Calculated properties

Calculations on LiBa2AgAs2 (space group P-6m2, hexagonal) with DFT (PBEsol) yield an energy of formation of -0.91 eV/atom.
With r2SCAN-L, we obtain for YGe3 (space group Cmcm) (+0.8% biaxial strain in the (010) plane) a density of states within about 0.2 eV of the Fermi level of 0.319 states/eV per atom.
Calculations on CuZnAlSe3 (space group Cm) with HSE06 hybrid DFT yield a calculated band gap of 1.74 eV.
With DFT (PBEsol), we obtain for TaFePtPd (space group I-4m2, tetragonal) ((001) plane strained biaxially by +1%) a net moment of 0.45 μB/atom.
With DFT (PBEsol), we obtain for Sr2AgO4 (space group I4/mmm, tetragonal) an energy of formation of -1.68 eV/atom.
With HSE06 hybrid DFT, we obtain for ScKTe2 (space group P-42_1m, tetragonal) (remark: without LO-TO splitting) a top optical phonon of 278 cm-1.
With HSEsol, we obtain for InAl3P3Bi (space group P3m1, trigonal) (remark: without LO-TO splitting) a top optical phonon of 456 cm-1.
Calculations on MgAg2SnS4 (space group P-42m, tetragonal) ((001) plane strained biaxially by -3%) with DSH yield a calculated band gap of 2.27 eV.
With PBEsol+SOC, we obtain for Ta2VFeCo2 (space group C2/m, monoclinic) a density of states within about 0.2 eV of the Fermi level of 1.155 states/eV per atom.
With BLYP, we obtain for TaCuGa2 (space group P4/mmm, tetragonal) a density of states within about 0.2 eV of the Fermi level of 0.261 states/eV per atom and a mean Fermi velocity of 6.849 10⁵ m/s.
With r2SCAN meta-GGA, we obtain for LiLu2NbO6 (space group R3, rhombohedral) (lattice parameters set to LiLa2NbO6 values) a lowest optical phonon at the zone centre (negative if imaginary) of 111.2 cm⁻¹, a mean electronic relative permittivity of 4.171, a long-wavelength refractive index (mean over directions) of 2.042 and a birefringence (extraordinary less ordinary index) of -0.107.
Calculations on Ga2NAs (space group P3m1) with HSE06 hybrid DFT yield a calculated band gap of 0.00 eV.
With r2SCAN meta-GGA, we obtain for Ti2PtSi2 (space group P4/mbm) a density of 7.844 g/cm³, a mean distance to the nearest neighbour of 2.449 Å, a lattice constant a of 6.196 Å, a lattice constant c of 3.827 Å and a mean distance from the Pt site to its 4 nearest neighbours of 2.422 Å.
With r2SCAN50, we obtain for Sr2SeTe (space group P4/mmm) a calculated smallest direct gap of 4.962 eV.
With r2SCAN meta-GGA, we obtain for SrPd5 (space group P6/mmm, hexagonal) an energy of formation of -0.39 eV/atom.
With HSE03, we obtain for TiNbMoGa (space group Cmm2, orthorhombic) a density of states within about 0.4 eV of the Fermi level of 0.385 states/eV per atom.